| compound | space group | theory | remark | energy of formation [eV per atom] |
|---|---|---|---|---|
| KNaTeBr₆ | P312 | MS2 | doubtful: it includes the strain energy of another functional's geometry | -1.1 |
| Ti₄Ni₃Cu | Pmmm | DFT-PBEsol | - | -0.3 |
| ScZrAu₆ | P4/mmm | r2SCAN+SOC | - | -0.4 |
| YTaN2O | Pmc21 | DFT-r2SCAN | - | -2.2 |
| TiTaCd₂ | P4/mmm | DFT-r2SCAN | - | 0.1 |
| BaRh₃Ga₂ | P6/mmm | SOGGA | - | -0.6 |
| MgAg₂SiTe₄ | I4̄ | DFT-r2SCAN | - | -0.3 |
| Sr5MgSeS5 | Cm | PBEsol+D3(BJ) | doubtful: it includes the strain energy of another functional's geometry | -2.1 |
| YSc₂In₃TeS₅ | Cm | MACE-MPA-0 (machine-learned potential) | - | -1.3 |
| CoPt₂Cu | P4/mmm | SevenNet-0 (machine-learned potential) | - | -0.1 |
| Cu₆InSb | P6̄m2 | DFT (LDA) | doubtful: it includes the strain energy of another functional's geometry | 0.0 |
| ordered In₀.₅Al₀.₅P₀.₂₅Sb₀.₇₅ | Pmm2 | r2SCAN+SOC | doubtful: it includes the strain energy of another functional's geometry | -0.3 |